[optB88-vdW//rev-vdW-DF2] N(ads) on Rh(111) with an existing NH coverage of 6.0 nm⁻², slab cell with a surface area of 1.01 nm² (remark: the same calculation in rev-vdW-DF2 missed its lab check on clean surfaces; the layer rearranges into a higher form than its reference, and a lower one may exist): formation energy (reference species: NH₃(g), H₂(g)) = 0.93 eV, E_ads − E_ads(clean surface), positive if weaker = 0.57 eV